How well do first-principles methods describe Th3Ge2 (P4/mbm)?

Lattice constant a: calculated: r2SCAN 7.997 Å | measured: 7.971 Å (Th3Si2 type); 7.97 Å (tetragonal); 7.96 Å (x-ray diffraction); 7.951 Å (Th3Si2 type)